Computed values

Task: estimate the HISS result for C on Si's site near the interface of nitrided SiO2 on the polar faces of 4H-SiC (0.7 Å into the 4H-SiC from interface 1, the Si face, (0001), of 4H-SiC against nitrided SiO2, at a site bonded to 3 C + 1 N) (remark: one site in one model; the same calculation in HSE06 missed its lab check).
Answer: thermodynamic transition level ε(+1/0) relative to the 4H-SiC valence band maximum 0.80 eV and thermodynamic transition level ε(0/-2) relative to the 4H-SiC valence band maximum 3.57 eV

Task: estimate the HISS result for the carbon interstitial (C_i) in the vicinity of the Al<sub>2</sub>O<sub>3</sub>–4H-SiC(0001) interface (interface 2, 4H-SiC (000-1) (C face)/amorphous Al<sub>2</sub>O<sub>3</sub>, d = 4.4 Å into the Al<sub>2</sub>O<sub>3</sub>, in the +2 charge state bonded to 1 Al + 2 O, in the -2 charge state to 3 Al + 1 O) (remark: one site in one model; includes a wider rearrangement of the stack; the same calculation in HSE06 missed its lab check).
Answer: thermodynamic transition level ε(+2/0) relative to the 4H-SiC valence band maximum 1.83 eV and thermodynamic transition level ε(0/-1) relative to the 4H-SiC valence band maximum 2.15 eV